{"formula": "ZrV3P2", "sg": "I4mm", "xc": "LAK", "remark": "doubtful: it includes the strain energy of another functional's geometry", "heat of formation [eV atom⁻¹]": -0.89}
{"formula": "FeCo2Pb", "sg": "Fm-3m", "xc": "r²SCAN", "heat of formation [eV atom⁻¹]": 0.27}
{"formula": "K2CaI4", "sg": "C2/m", "xc": "optB86b-vdW", "remark": "doubtful: it includes the strain energy of another functional's geometry", "heat of formation [eV atom⁻¹]": -1.86}
{"formula": "NiTiAl2", "sg": "P3m1", "xc": "SevenNet-l3i5 (machine-learned potential)", "heat of formation [eV atom⁻¹]": -0.23}
{"formula": "Ta2W2Re", "sg": "I4mm", "xc": "r²SCAN", "heat of formation [eV atom⁻¹]": -0.22}
{"formula": "InVSe2", "sg": "P-6m2", "xc": "HSE06", "heat of formation [eV atom⁻¹]": -0.64}
{"formula": "Li2AuCl", "sg": "Fm-3m", "xc": "r²SCAN", "heat of formation [eV atom⁻¹]": -0.88}
{"formula": "Sr2MnTeO6", "sg": "I4/m", "xc": "HSE06", "remark": "not the ground state", "heat of formation [eV atom⁻¹]": -2.17}
{"formula": "potassium hexafluorotantalate", "sg": "R-3", "xc": "TM", "heat of formation [eV atom⁻¹]": -3.23}
{"formula": "MoNiAl2", "sg": "P4mm", "xc": "r²SCAN", "heat of formation [eV atom⁻¹]": -0.16}
{"formula": "Ti5Pt3", "sg": "Im-3m", "xc": "PBEsol", "heat of formation [eV atom⁻¹]": -0.73}
{"formula": "Pt8Cu", "sg": "I4/mmm", "xc": "r²SCAN", "heat of formation [eV atom⁻¹]": -0.06}
{"formula": "SrAg2Se2", "sg": "P-3m1", "xc": "SevenNet-0 (machine-learned potential)", "heat of formation [eV atom⁻¹]": -0.89}
{"formula": "MgLaCu2", "sg": "P63/mmc", "xc": "HSE06", "remark": "doubtful: it includes the strain energy of another functional's geometry", "heat of formation [eV atom⁻¹]": -0.19}
{"formula": "TiNbCu", "sg": "P4/nmm", "xc": "SCAN", "remark": "doubtful: it includes the strain energy of another functional's geometry", "heat of formation [eV atom⁻¹]": -0.10}
{"formula": "BaPt2As2", "sg": "I4/mmm", "xc": "PET-OMAD-S (machine-learned potential)", "heat of formation [eV atom⁻¹]": -0.72}
{"formula": "YVSe4", "sg": "I41/amd", "xc": "PBEsol", "heat of formation [eV atom⁻¹]": -0.98}
{"formula": "δ-tungsten mononitride", "sg": "P-6m2", "xc": "LDA", "heat of formation [eV atom⁻¹]": -0.53, "experiment": "formation enthalpy = -24.5 kJ/mol (δ, WC-type, 298 K)"}
{"formula": "Ba2Zn3Si", "sg": "P-6m2", "xc": "HSE06", "heat of formation [eV atom⁻¹]": -0.27}
{"formula": "ThCr2Si2-type BaNi2As2", "xc": "r²SCAN", "heat of formation [eV atom⁻¹]": -0.75}
{"formula": "HfV2C2", "sg": "R-3m", "xc": "SevenNet-l3i5 (machine-learned potential)", "heat of formation [eV atom⁻¹]": -0.58}
{"formula": "HfAgIn", "sg": "P63/mmc", "xc": "r²SCAN", "heat of formation [eV atom⁻¹]": -0.11}
{"formula": "Ti3VC2N2", "sg": "Cmmm", "xc": "MACE-MPA-0 (machine-learned potential)", "heat of formation [eV atom⁻¹]": -1.25}
{"formula": "A15 trimolybdenum silicide", "sg": "Pm-3n", "xc": "BEEF-vdW", "heat of formation [eV atom⁻¹]": -0.32, "experiment": "formation enthalpy = -125.2 kJ/mol (single crystal, 298 K)"}
{"formula": "Ca4BiTeSBr", "sg": "I-4m2", "xc": "r²SCAN", "heat of formation [eV atom⁻¹]": -1.83}
{"formula": "Mg2Os2P", "sg": "P4/mbm", "xc": "r²SCAN", "heat of formation [eV atom⁻¹]": -0.23}
{"formula": "Ba2AgAuSb2", "sg": "P-6m2", "xc": "PET-OMat-S (machine-learned potential)", "heat of formation [eV atom⁻¹]": -0.84}
{"formula": "Ag2CuSn", "sg": "Pmmm", "xc": "BEEF-vdW", "heat of formation [eV atom⁻¹]": 0.07}
{"formula": "ordered Cs0.5Rb1.5Te0.5Se0.5", "sg": "I212121", "xc": "r²SCAN", "heat of formation [eV atom⁻¹]": -1.23}
{"formula": "fluorite-type mercuric fluoride", "xc": "RPA@r²SCAN", "remark": "doubtful: it includes the strain energy of another functional's geometry", "heat of formation [eV atom⁻¹]": -1.49, "experiment": "formation enthalpy = -422.6 kJ/mol (cubic, 298 K)"}
{"formula": "Si2CGe", "sg": "P3m1", "xc": "HSE06", "heat of formation [eV atom⁻¹]": 0.37}
{"formula": "BeCd2Hg2Te5", "sg": "P1", "xc": "PBEsol", "heat of formation [eV atom⁻¹]": -0.27}